{"compound": "LiO4I", "space_group": "I41/a, tetragonal", "method": "PBE", "remark": "doubtful", "hole effective mass (harmonic mean over directions) [m0]": 7.253}
{"compound": "Ga5AlN6", "space_group": "R3, rhombohedral", "method": "LDA", "hole effective mass (harmonic mean over directions) [m0]": 0.480}
{"compound": "AlTaO4", "space_group": "Cmc21, orthorhombic", "system": "under biaxial strain of +2.25% in the (001) plane", "method": "PBEsol", "remark": "doubtful", "hole effective mass (harmonic mean over directions) [m0]": 1.118}
{"compound": "AlB3As4", "space_group": "P-43m, cubic", "system": "under biaxial strain of -1.5% in the (001) plane", "method": "RPBE+D3", "hole effective mass (harmonic mean over directions) [m0]": 0.222, "E(ε) − E(0) [meV/atom]": 5.063, "mean in-plane stress (negative in compression) [GPa]": -3.381}
{"compound": "ordered Ba0.5Ca0.5TiO3", "space_group": "Amm2, orthorhombic", "system": "under biaxial strain of -1% in the (001) plane", "method": "PBE", "hole effective mass (harmonic mean over directions) [m0]": 1.313, "E(ε) − E(0) [meV/atom]": 2.875, "mean in-plane stress (negative in compression) [GPa]": -3.379}
{"compound": "ordered Ge0.5Si0.5O2", "space_group": "P21, monoclinic", "system": "pressurized to 3 GPa", "method": "PBE", "hole effective mass (harmonic mean over directions) [m0]": 2.174}
{"compound": "ordered PbHf0.5Ti0.5O3", "space_group": "P4/mmm, tetragonal", "method": "PBE+rVV10L+U", "hole effective mass (harmonic mean over directions) [m0]": 0.464}
{"compound": "ordered MoS0.25Se1.75", "space_group": "P3m1, trigonal", "system": "under biaxial strain of +1% in the (0001) plane", "method": "GFN1-xTB (tight binding)", "hole effective mass (harmonic mean over directions) [m0]": 2.173}
{"compound": "ScAlO3", "space_group": "R3c, rhombohedral", "method": "revPBE", "hole effective mass (harmonic mean over directions) [m0]": 1.101}
{"compound": "ordered In0.5GaAl0.5O3", "space_group": "R3, rhombohedral", "system": "uniaxial [11-20] strain of -3%", "method": "PBEsol", "remark": "doubtful", "hole effective mass (harmonic mean over directions) [m0]": 1.469}
{"compound": "LaAlO3", "space_group": "P3m1, trigonal", "method": "PBEsol", "hole effective mass (harmonic mean over directions) [m0]": 1.176}
{"compound": "LuScAl2O6", "space_group": "P4/mmm, tetragonal", "method": "PBE", "hole effective mass (harmonic mean over directions) [m0]": 0.697}
{"compound": "Ga2AlN3", "space_group": "P63mc, hexagonal", "method": "PBE+D3(BJ)", "hole effective mass (harmonic mean over directions) [m0]": 0.552}
{"compound": "La2SSe2", "space_group": "P-6m2", "method": "PBEsol", "hole effective mass (harmonic mean over directions) [m0]": 0.416}
{"compound": "Ga6AlSb2As5", "space_group": "Cm", "method": "mBJ", "hole effective mass (harmonic mean over directions) [m0]": 0.157}
{"compound": "InGa3S4", "space_group": "P3m1", "method": "r²SCAN+D3(BJ)", "hole effective mass (harmonic mean over directions) [m0]": 0.470}
{"compound": "AsTaF8", "space_group": "Cmmm, orthorhombic", "system": "pressurized to 1 GPa", "method": "optB88-vdW", "remark": "doubtful", "hole effective mass (harmonic mean over directions) [m0]": 2.607}
{"compound": "Mg3Hf2O7", "space_group": "Cmc21, orthorhombic", "method": "r²SCAN", "remark": "doubtful", "hole effective mass (harmonic mean over directions) [m0]": 1.073}
{"compound": "ordered SrZr0.5Ti0.5O3", "space_group": "Pmm2, orthorhombic", "system": "pressurized to 8 GPa", "method": "PBEsol", "remark": "doubtful", "hole effective mass (harmonic mean over directions) [m0]": 1.331}
{"compound": "Al6N5P", "space_group": "P-6m2", "method": "PBE+D3(BJ)", "hole effective mass (harmonic mean over directions) [m0]": 1.597}
{"compound": "GaAlBAs3", "space_group": "P3m1, trigonal", "method": "LDA", "hole effective mass (harmonic mean over directions) [m0]": 0.154, "GH [GPa]": 51.97, "Young's modulus (Voigt–Reuss–Hill average) [GPa]": 130.2, "C11 [GPa]": 154.0, "C12 [GPa]": 47.94}
{"compound": "SnSiO4", "space_group": "Cmmm", "system": "+4.5% shear strain between [001] and [010]", "method": "r²SCAN", "hole effective mass (harmonic mean over directions) [m0]": 1.367, "E(ε) − E(0) [meV/atom]": 5.297, "shear component of the stress tensor [GPa]": 3.829}
{"compound": "MnSe2O6", "space_group": "P21/c, monoclinic", "system": "uniaxial [001] strain of +1.5%", "method": "PBEsol", "hole effective mass (harmonic mean over directions) [m0]": 3.139, "largest atomic spin magnetic moment [μB]": 2.674, "E(ε) − E(0) [meV/atom]": 0.339, "axial stress under uniaxial loading (tensile positive) [GPa]": 0.669}
{"compound": "ordered AlAs0.5Sb0.5", "space_group": "P3m1, trigonal", "method": "PBE", "remark": "doubtful: the gap is so narrow that the bands may be inverted", "hole effective mass (harmonic mean over directions) [m0]": 0.200}
{"compound": "K4ZnSbAs", "space_group": "R3m", "method": "PBE", "remark": "doubtful", "hole effective mass (harmonic mean over directions) [m0]": 1.768}
{"compound": "TaVMo2O11", "space_group": "R3m", "method": "PBE+D3(BJ)", "remark": "doubtful", "hole effective mass (harmonic mean over directions) [m0]": 2.638}
{"compound": "beta-MgCl2", "space_group": "P-3m1", "system": "+1.5% biaxial strain in the (0001) plane", "method": "r²SCAN+D3(BJ)", "hole effective mass (harmonic mean over directions) [m0]": 1.310, "E(ε) − E(0) [meV/atom]": 2.770, "mean in-plane stress (negative in compression) [GPa]": 1.311}
{"compound": "ordered AgTa0.5Nb0.5O3", "space_group": "R3, rhombohedral", "system": "under biaxial strain of +3% in the (0001) plane", "method": "optB86b-vdW", "remark": "doubtful", "hole effective mass (harmonic mean over directions) [m0]": 2.522}
{"compound": "PbCaTiZrO6", "space_group": "F-43m", "method": "PBE", "remark": "doubtful", "hole effective mass (harmonic mean over directions) [m0]": 1.502}
{"compound": "GaAl2P3", "space_group": "P3m1", "system": "-0.5% biaxial strain in the (11-20) plane", "method": "PBEsol", "hole effective mass (harmonic mean over directions) [m0]": 0.286, "E(ε) − E(0) [meV/atom]": 0.609, "mean in-plane stress (negative in compression) [GPa]": -0.897}
{"compound": "Th2CeO6", "space_group": "Immm, orthorhombic", "system": "+1.6% [001] uniaxial strain, lateral dimensions fixed", "method": "r²SCAN", "remark": "doubtful", "hole effective mass (harmonic mean over directions) [m0]": 1.328}
{"compound": "Cd5SeTe4", "space_group": "R3m", "method": "LDA", "hole effective mass (harmonic mean over directions) [m0]": 0.121}